Computed values

V<sub>2</sub>W<sub>3</sub>Mo<sub>2</sub> in C2/m, no. 12 by r²SCAN => V-3d N(E<sub>F</sub>) per eV per V atom 0.57, W-5d N(E<sub>F</sub>) per eV per W atom 0.29, Mo-4d N(E<sub>F</sub>) per eV per Mo atom 0.30
ZrTa<sub>2</sub>Sn in Cmcm, no. 63 by r²SCAN => Zr-4d N(E<sub>F</sub>) per eV per Zr atom 0.72, Ta-5d N(E<sub>F</sub>) per eV per Ta atom 0.69, Sn-5s N(E<sub>F</sub>) per eV per Sn atom 0.006, Sn-5p N(E<sub>F</sub>) per eV per Sn atom 0.10
Ba<sub>3</sub>Ag<sub>3</sub>Au<sub>2</sub> in Cmcm, no. 63 by r²SCAN => Ba-5d N(E<sub>F</sub>) per eV per Ba atom 0.66, Ag-4d N(E<sub>F</sub>) per eV per Ag atom 0.024, Au-5d N(E<sub>F</sub>) per eV per Au atom 0.041
LaPd<sub>2</sub>ZnAl in P4/nmm, no. 129 by r²SCAN => La-5d N(E<sub>F</sub>) per eV per La atom 1.06, La-4f N(E<sub>F</sub>) per eV per La atom 0.10, Pd-4d N(E<sub>F</sub>) per eV per Pd atom 0.19, Zn-3d N(E<sub>F</sub>) per eV per Zn atom 0.007, Al-3p N(E<sub>F</sub>) per eV per Al atom 0.58